| formula | case | method | remark | initial-state chemical shift of the O 1s binding energy from its mean in the defect-free film [eV] | initial-state contribution to the O 1s binding energy shift, referenced to the same atom with no defect present [eV] |
|---|---|---|---|---|---|
| amorphous oxide of In and Ga in the atomic ratio 1:1 | O atom (bonded to 3 Ga; 2.68 Å from the defect) at an O vacancy holding one H (charge +1; as H on metal; the missing O was bonded to 1 In and 2 Ga; nearest metals Ga at 1.9 Å, Ga at 1.9 Å, In at 2.4 Å, In at 3.4 Å and Ga at 3.5 Å) | DFT-r2SCAN | not checked against measurements; a learned potential made the glass; without the cell's charged background, about 0.2 eV higher per unit of positive charge; with the core hole its sign may differ | 1.36 | 0.38 |
| amorphous oxide of In and Ga in the atomic ratio 1:5 | O atom (bonded to 3 In and 1 Ga; 2.83 Å from the defect) at an O vacancy holding one H (charge +1; as H on metal; the missing O was bonded to 1 In and 2 Ga; nearest metals Ga at 2.0 Å, In at 2.1 Å, Ga at 3.0 Å, Ga at 3.1 Å and Ga at 3.6 Å) | DFT-r2SCAN | not checked against measurements; a learned potential made the glass; without the cell's charged background, about 0.2 eV higher per unit of positive charge; with the core hole its sign may differ | 0.93 | -0.01 |
| amorphous oxide of In and Zn in the atomic ratio 1:2 | O atom (of a hydroxyl; neighbours Zn at 2.01 Å (which has 5 O), In at 2.16 Å (6 O); H at 0.971 Å; 0.97 Å from the defect) at interstitial H (charge -1; as a hydroxyl; nearest metals Zn at 2.2 Å, In at 2.5 Å, Zn at 2.5 Å, Zn at 2.6 Å and Zn at 2.7 Å) | DFT-r2SCAN | not checked against measurements; a learned potential made the glass; it may ionize in a larger cell; metals trap two of the electrons, and in HSE06 such forms are almost never as stable as charge +1; includes a lasting rearrangement of the glass; without the cell's charged background, about 0.2 eV higher per unit of positive charge; with the core hole its sign may differ | 0.08 | -0.21 |
| amorphous oxide of Ga and Zn in the atomic ratio 2:1 | O atom (bonded to 2 Ga and 1 Zn; 3.95 Å from the defect) at interstitial H (charge -1; as a hydroxyl; nearest metals Zn at 2.3 Å, Ga at 2.4 Å, Zn at 2.9 Å, Ga at 2.9 Å and Ga at 3.1 Å) | DFT-r2SCAN | not checked against measurements; a learned potential made the glass; metals trap two of the electrons; includes a lasting rearrangement of the glass; without the cell's charged background, about 0.2 eV higher per unit of positive charge; with the core hole its sign may differ | 0.29 | 0.34 |
| amorphous oxide of In and Zn in the atomic ratio 1:1 | O atom (bonded to 4 Zn; 3.71 Å from the defect) at an O vacancy with one H 4.6 Å away (charge -1; as H on metal; the missing O was bonded to 3 In and 1 Zn; the metals nearest to the vacant site are In at 1.7 Å, In at 2.3 Å, In at 2.5 Å, In at 2.5 Å and Zn at 3.5 Å) | DFT-r2SCAN | not checked against measurements; a learned potential made the glass; it may ionize in a larger cell; metals trap two of the electrons, and in HSE06 such forms are almost never as stable as charge +1; without the cell's charged background, about 0.2 eV higher per unit of positive charge; with the core hole its sign may differ | -0.61 | -0.36 |
| amorphous oxide of Ga and Zn in the atomic ratio 5:1 | O atom (bonded to 2 Ga and 1 Zn; 2.59 Å from the defect) at interstitial H (charge -1; as H on metal; nearest metals Zn at 1.7 Å, Ga at 1.7 Å, Ga at 2.6 Å, Ga at 2.6 Å and Ga at 3.3 Å) | DFT-r2SCAN | not checked against measurements; a learned potential made the glass; usually not the lowest form at this charge; without the cell's charged background, about 0.2 eV higher per unit of positive charge; with the core hole its sign may differ | -0.05 | -0.28 |
| non-crystalline InGaZnO4 formed by cooling at 270 kelvin per picosecond | O atom (neighbours Ga at 1.85 Å (which has 2 O), Ga at 1.92 Å (5 O), In at 2.16 Å (6 O); 2.54 Å from the defect) at an O vacancy with one H 2.7 Å away (charge -1; as H on metal; the missing O was bonded to 1 In, 1 Ga and 1 Zn; the metals nearest to the vacant site are In at 1.3 Å, Ga at 1.6 Å, Zn at 2.7 Å, In at 3.1 Å and Ga at 3.4 Å) | DFT-r2SCAN | not checked against measurements; a learned potential made the glass; metals trap two of the electrons, and in HSE06 such forms are almost never as stable as charge +1; without the cell's charged background, about 0.2 eV higher per unit of positive charge; with the core hole its sign may differ | 0.03 | 0.48 |
| amorphous oxide of In and Zn in the atomic ratio 1:3 | O atom (bonded to 2 In and 2 Zn; 3.84 Å from the defect) at an O vacancy (charge 0; the missing O was bonded to 3 In and 1 Zn; nearest metals In at 1.8 Å, In at 2.0 Å, Zn at 2.5 Å, In at 2.7 Å and In at 3.5 Å) | DFT-r2SCAN | not checked against measurements; a learned potential made the glass; it may ionize in a larger cell; with the core hole its sign may differ | 0.00 | -0.16 |
| amorphous In-Ga-Zn-O (In:Ga:Zn = 2:3:1) | O atom (bonded to 1 In, 1 Ga and 1 Zn; 3.60 Å from the defect) at an O vacancy holding one H (charge +1; as H on metal; the missing O was bonded to 1 In and 2 Ga; nearest metals Ga at 1.6 Å, In at 2.5 Å, Ga at 2.8 Å, Ga at 2.8 Å and In at 3.2 Å) | DFT-r2SCAN | not checked against measurements; a learned potential made the glass; includes a lasting rearrangement of the glass; without the cell's charged background, about 0.2 eV higher per unit of positive charge; with the core hole its sign may differ | -0.68 | 0.11 |
| amorphous oxide of In and Zn in the atomic ratio 2:1 | O atom (bonded to 4 In; 3.63 Å from the defect) at an O vacancy with one H 3.8 Å away (charge -1; as H on metal; the missing O was bonded to 3 In and 1 Zn; the metals nearest to the vacant site are Zn at 1.8 Å, In at 1.8 Å, In at 2.2 Å, Zn at 2.9 Å and In at 3.2 Å) | DFT-r2SCAN | not checked against measurements; a learned potential made the glass; it may ionize in a larger cell; metals trap two of the electrons, and in HSE06 such forms are almost never as stable as charge +1; without the cell's charged background, about 0.2 eV higher per unit of positive charge; with the core hole its sign may differ | 0.12 | -0.12 |
| amorphous In-Ga-Zn-O (In:Ga:Zn = 5:1:6) | O atom (bonded to 1 In, 1 Ga and 2 Zn; 3.08 Å from the defect) at an O vacancy with one H 2.7 Å away (charge -1; as H on metal; the missing O was bonded to 1 In and 3 Zn; the metals nearest to the vacant site are Zn at 1.6 Å, Zn at 1.8 Å, In at 2.0 Å, Zn at 2.2 Å and Zn at 3.1 Å) | DFT-r2SCAN | not checked against measurements; a learned potential made the glass; it may ionize in a larger cell; metals trap two of the electrons, and in HSE06 such forms are almost never as stable as charge +1; without the cell's charged background, about 0.2 eV higher per unit of positive charge; with the core hole its sign may differ | -0.09 | -0.29 |
| amorphous In-Ga-Zn-O (In:Ga:Zn = 1:2:1) | O atom (bonded to 1 In, 1 Ga and 1 Zn; 3.09 Å from the defect) at an O vacancy (charge 0; the missing O was bonded to 1 In, 1 Ga and 1 Zn; nearest metals In at 1.3 Å, Ga at 1.7 Å, Zn at 3.2 Å, In at 3.4 Å and Zn at 3.5 Å) | DFT-r2SCAN | not checked against measurements; a learned potential made the glass; includes a lasting rearrangement of the glass; with the core hole its sign may differ | -0.05 | 0.28 |
| amorphous In-Zn oxide (In:Zn = 1:5) | O atom (bonded to 4 Zn; 2.69 Å from the defect) at interstitial H (charge -1; as H on metal; nearest metals Zn at 1.6 Å, Zn at 1.9 Å, Zn at 2.1 Å, Zn at 3.0 Å and Zn at 3.1 Å) | DFT-r2SCAN | not checked against measurements; a learned potential made the glass; usually not the lowest form at this charge; without the cell's charged background, about 0.2 eV higher per unit of positive charge; with the core hole its sign may differ | -0.46 | -0.11 |
| amorphous oxide of In and Ga in the atomic ratio 1:2 | O atom (bonded to 1 In and 2 Ga; 3.04 Å from the defect) at an O vacancy (charge +2; the missing O was bonded to 1 In and 2 Ga; nearest metals Ga at 2.1 Å, Ga at 2.4 Å, Ga at 2.8 Å, In at 3.2 Å and Ga at 3.4 Å) | DFT-r2SCAN | not checked against measurements; a learned potential made the glass; includes a lasting rearrangement of the glass; without the cell's charged background, about 0.2 eV higher per unit of positive charge; with the core hole its sign may differ | 0.19 | -0.02 |
| amorphous oxide of In and Ga in the atomic ratio 2:1 | O atom (bonded to 3 In and 1 Ga; 3.52 Å from the defect) at interstitial H (charge -1; as a hydroxyl; nearest metals Ga at 2.5 Å, In at 2.7 Å, In at 2.8 Å, In at 3.0 Å and In at 3.1 Å) | DFT-r2SCAN | not checked against measurements; a learned potential made the glass; it may ionize in a larger cell; metals trap two of the electrons, and in HSE06 such forms are almost never as stable as charge +1; includes a lasting rearrangement of the glass; without the cell's charged background, about 0.2 eV higher per unit of positive charge; with the core hole its sign may differ | 0.45 | 0.11 |
| amorphous In-Ga-Zn-O (In:Ga:Zn = 1:4:1) | O atom (bonded to 2 In and 2 Zn; 2.73 Å from the defect) at interstitial H (charge -1; as H on metal; nearest metals In at 1.8 Å, Ga at 2.2 Å, Ga at 2.5 Å, Ga at 2.7 Å and In at 2.8 Å) | DFT-r2SCAN | not checked against measurements; a learned potential made the glass; usually not the lowest form at this charge; includes a lasting rearrangement of the glass; without the cell's charged background, about 0.2 eV higher per unit of positive charge; with the core hole its sign may differ | -0.20 | -0.16 |
| amorphous In-Ga-Zn-O (In:Ga:Zn = 2:1:2) | O atom (bonded to 2 In and 1 Zn; 3.95 Å from the defect) at interstitial H (charge -1; as a hydroxyl; nearest metals In at 2.6 Å, In at 2.7 Å, Ga at 2.7 Å, In at 2.8 Å and In at 3.0 Å) | DFT-r2SCAN | not checked against measurements; a learned potential made the glass; it may ionize in a larger cell; metals trap two of the electrons, and in HSE06 such forms are almost never as stable as charge +1; includes a lasting rearrangement of the glass; without the cell's charged background, about 0.2 eV higher per unit of positive charge; with the core hole its sign may differ | 0.36 | 0.24 |
| amorphous oxide of Ga and Zn in the atomic ratio 1:1 | O atom (bonded to 1 Ga and 2 Zn; 3.36 Å from the defect) at interstitial H (charge -1; as H on metal; nearest metals Zn at 1.6 Å, Zn at 2.0 Å, Zn at 3.2 Å, Ga at 3.2 Å and Zn at 3.5 Å) | DFT-r2SCAN | not checked against measurements; a learned potential made the glass; usually not the lowest form at this charge; without the cell's charged background, about 0.2 eV higher per unit of positive charge; with the core hole its sign may differ | -0.32 | 0.07 |
| amorphous In-Ga-Zn-O (In:Ga:Zn = 3:2:1) | O atom (bonded to 2 In and 1 Ga; 2.99 Å from the defect) at an O vacancy (charge 0; the missing O was bonded to 2 In and 1 Ga; nearest metals In at 1.7 Å, In at 1.9 Å, Ga at 2.6 Å, Ga at 3.1 Å and Ga at 3.4 Å) | DFT-r2SCAN | not checked against measurements; a learned potential made the glass; with the core hole its sign may differ | -0.08 | -0.05 |
| amorphous In-Ga-Zn-O (In:Ga:Zn = 1:3:6) | O atom (neighbours Zn at 1.93 Å (which has 4 O), Zn at 1.95 Å (4 O), Zn at 1.98 Å (3 O), Zn at 2.17 Å (5 O); 3.12 Å from the defect) at interstitial H (charge -1; as H on metal; nearest metals Zn at 1.6 Å, In at 2.2 Å, Zn at 2.6 Å, Ga at 2.7 Å and Ga at 3.1 Å) | DFT-r2SCAN | not checked against measurements; a learned potential made the glass; usually not the lowest form at this charge; includes a lasting rearrangement of the glass; without the cell's charged background, about 0.2 eV higher per unit of positive charge; with the core hole its sign may differ | -0.04 | -0.31 |
| amorphous In-Ga-Zn-O (In:Ga:Zn = 4:1:1) | O atom (bonded to 3 In; to 4 In without the defect; 3.67 Å from the defect) at interstitial H (charge -1; as a hydroxyl; nearest metals Ga at 2.4 Å, In at 2.7 Å, In at 2.7 Å, In at 2.9 Å and In at 3.1 Å) | DFT-r2SCAN | not checked against measurements; a learned potential made the glass; metals trap two of the electrons, and in HSE06 such forms are almost never as stable as charge +1; includes a lasting rearrangement of the glass; without the cell's charged background, about 0.2 eV higher per unit of positive charge; with the core hole its sign may differ | 0.33 | -0.13 |
| amorphous In-Ga-Zn-O (In:Ga:Zn = 1:3:2) | O atom (bonded to 2 Ga and 1 Zn; 3.84 Å from the defect) at an O vacancy (charge +2; the missing O was bonded to 2 Ga and 1 Zn; nearest metals Ga at 1.9 Å, Zn at 2.6 Å, Ga at 2.6 Å, Ga at 3.3 Å and Zn at 3.4 Å) | DFT-r2SCAN | not checked against measurements; a learned potential made the glass; without the cell's charged background, about 0.2 eV higher per unit of positive charge; with the core hole its sign may differ | -0.12 | -0.14 |
| amorphous oxide of In and Ga in the atomic ratio 3:1 | O atom (bonded to 3 In; 2.91 Å from the defect) at an O vacancy holding one H (charge -1; as H on metal; the missing O was bonded to 3 In and 1 Ga; nearest metals Ga at 1.7 Å, In at 1.9 Å, In at 2.4 Å, In at 2.5 Å and In at 3.6 Å) | DFT-r2SCAN | not checked against measurements; a learned potential made the glass; it may ionize in a larger cell; metals trap two of the electrons, and in HSE06 such forms are almost never as stable as charge +1; without the cell's charged background, about 0.2 eV higher per unit of positive charge; with the core hole its sign may differ | -0.38 | -0.24 |
| amorphous oxide of Ga and Zn in the atomic ratio 1:5 | O atom (bonded to 4 Zn; 2.92 Å from the defect) at an O vacancy with one H 2.3 Å away (charge -1; as H on metal; the missing O was bonded to 2 Ga and 1 Zn; the metals nearest to the vacant site are Ga at 1.6 Å, Ga at 1.8 Å, Zn at 2.5 Å, Zn at 2.9 Å and Zn at 3.3 Å) | DFT-r2SCAN | not checked against measurements; a learned potential made the glass; metals trap two of the electrons, and in HSE06 such forms are almost never as stable as charge +1; without the cell's charged background, about 0.2 eV higher per unit of positive charge; with the core hole its sign may differ | 0.11 | 0.14 |